Computed values

La-for-Zr substitution in the TiN(001)/a-ZrO₂/TiN(001) stack (excess O: 5.2 nm⁻²), 2.7 Å from the electrode's outer plane at interface 1, at a site bonded to 1 N + 6 O, 8.6×10¹³ per cm² by PBEsol (remark: one site in one model; not checked against measurements) → defect formation energy with EF fixed at the electrode's Fermi level and bulk dhcp La and hcp Zr as reservoirs 0.08 eV
La on Ti's site in a stack of monoclinic HfO2(010) between TiN(001) electrodes with 7.5 more O per nm², in the electrode's outer plane at interface 1, at a site bonded to 5 N + 1 O, 9.4×10¹³ per cm² by LAK (remark: one site in one model; not checked against measurements) → defect formation energy with EF fixed at the electrode's Fermi level and bulk dhcp La and hcp Ti as reservoirs 0.71 eV
F interstitial in an a-HfO₂/a-SiO₂ stack sandwiched between TiN(001) electrodes, with an excess of 1.7 O atoms per nm², 2.6 Å inside the electrode from interface 1 (with the amorphous HfO2), 8.6×10¹³ per cm² by PBEsol (remark: one site in one model; not checked against measurements) → formation energy with EF at the electrode Fermi level, relative to F₂ molecules 1.88 eV
Nb on Al's site in a stack of amorphous Al2O3 between Ru(0001) electrodes, 2.1 Å from the electrode's outer plane at interface 1, at a site bonded to 3 O + 2 Ru, 10.5×10¹³ per cm² by LAK (remark: one site in one model; not checked against measurements) → formation energy at the electrode's Fermi level (against bcc Nb and fcc Al) 1.40 eV